When K₂CsI₃ (Immm) is calculated with r²SCAN+rVV10, the volume is 47.7 Å³ per atom. We ran DFT-r2SCAN on NiPt4Cu (P4/mmm) and found that its absorption of a small sphere in water (400 to 700 nm) is 14 μm²/μm³ and its absorption of a small sphere in water (700 to 1350 nm) is 2.7 μm²/μm³.